When AlKAs2O7 (space group P-1, No. 2) (T/K = 300) is calculated with r2SCAN, the ω at 50% κph accumulation is 96 cm⁻¹ and the ω at 90% κph accumulation is 383 cm⁻¹.
We ran r2SCAN on InLa5S8 (space group I-4, No. 82) (T/K = 600) and found that its ω at 50% κph accumulation is 34 cm⁻¹ and its ω at 90% κph accumulation is 108 cm⁻¹.
We ran r2SCAN on Ca2CN2F2 (space group P-3m1, No. 164) (T/K = 300) and found that its ω at 50% κph accumulation is 115 cm⁻¹ and its ω at 90% κph accumulation is 237 cm⁻¹.
When NdKS2 (space group R-3m, No. 166) (T/K = 600) is calculated with r2SCAN+rVV10, the ω at 50% κph accumulation is 65 cm⁻¹ and the ω at 90% κph accumulation is 124 cm⁻¹.
When In4CaSrO8 (space group R3m, No. 160) (T/K = 600) is calculated with r2SCAN, the ω at 50% κph accumulation is 48 cm⁻¹ and the ω at 90% κph accumulation is 146 cm⁻¹.
We ran r2SCAN+rVV10 on Sr4Te3Se (space group P2/c, No. 13) (T/K = 300) and found that its ω at 50% κph accumulation is 48 cm⁻¹ and its ω at 90% κph accumulation is 91 cm⁻¹.
We ran r2SCAN on Cu9SbAs2S12 (space group I-42m, No. 121) (T/K = 300) and found that its ω at 50% κph accumulation is 42 cm⁻¹ and its ω at 90% κph accumulation is 71 cm⁻¹.
We ran r2SCAN on TaScO4 (space group Pnc2, No. 30) (T/K = 600) and found that its ω at 50% κph accumulation is 67 cm⁻¹ and its ω at 90% κph accumulation is 237 cm⁻¹.
We ran r2SCAN on wurtzite BP (space group P63mc, No. 186) (T/K = 600) and found that its ω at 50% κph accumulation is 188 cm⁻¹ and its ω at 90% κph accumulation is 353 cm⁻¹.
When Fe4DyBaO7 (space group P1, No. 1) (T/K = 300) is calculated with r2SCAN+U, the ω at 50% κph accumulation is 44 cm⁻¹ and the ω at 90% κph accumulation is 195 cm⁻¹.
We ran r2SCAN on InPO4 (space group I41/amd, No. 141) (T/K = 300) and found that its ω at 50% κph accumulation is 91 cm⁻¹ and its ω at 90% κph accumulation is 209 cm⁻¹.
We ran r2SCAN on spinel MgRh2O4 (space group Fd-3m) (at 300 K) and found that its ω at 50% κph accumulation is 79 cm⁻¹ and its ω at 90% κph accumulation is 183 cm⁻¹.
When Al3InN4 (space group Cm, No. 8) (T/K = 300) is calculated with r2SCAN, the ω at 50% κph accumulation is 91 cm⁻¹ and the ω at 90% κph accumulation is 304 cm⁻¹.
When Al3O3N (space group R-3m, No. 166) (T/K = 600) is calculated with r2SCAN, the ω at 50% κph accumulation is 148 cm⁻¹ and the ω at 90% κph accumulation is 397 cm⁻¹.
We ran r2SCAN on Ga4BaO7 (space group P63/m, No. 176) (T/K = 600) and found that its ω at 50% κph accumulation is 55 cm⁻¹ and its ω at 90% κph accumulation is 234 cm⁻¹.
We ran r2SCAN on MnMg2CaS4 (space group I4/mmm, No. 139) (T/K = 300) and found that its ω at 50% κph accumulation is 90 cm⁻¹ and its ω at 90% κph accumulation is 251 cm⁻¹.